r2SCAN on HSE06 geometries predicts that Ta on Hf's site next to interstitial N in monoclinic HfO2 [P21/c] (charge +1, spin 1/2, about C1 symmetry, nucleus: O with 1 Ta at 2.00 Å and 2 Hf at 2.09 to 2.14 Å, 2.93 Å from the atom with the most spin) (remark: this charge is never the stable one) has a local spin population from Voronoi analysis of 0.017 electrons.